## C substituting for Si close to the interface of SiO₂ with the polar 4H-SiC surfaces, 0.8 Å into the 4H-SiC from interface 1, the Si face, (0001), of 4H-SiC against SiO2, at a site bonded to 3 C + 1 O
TASK results
remark: one site in one model; shallow levels aren't counted; includes a wider rearrangement of the stack
lowest-formation-energy charge state with the Fermi level at the valence band edge of 4H-SiC: 2 e
most stable charge state when EF lies at the CBM of 4H-SiC: -2 e